First-principles data

Formula	Case	Functional	Remark	Isotropic component of the ¹⁷⁷Hf hyperfine tensor [MHz]	¹⁷⁷Hf anisotropic hyperfine parameter b (A∥ = a + 2b) [MHz]
monoclinic hafnium oxide	vacancy–Lu complex (V_{O}–Lu_{Hf}), charge 0, spin 1/2, on the O site with 3 Hf at a mean 2.08 Å, about C1 symmetry, nucleus: Hf with 6 O at 2.03 to 2.22 Å, with the most spin	PBEsol on HSE06 geometries	hardly checked against measurements for such a metal; the orbital term is left out, and may be large; the isotropic part lacks core polarization	175	13.9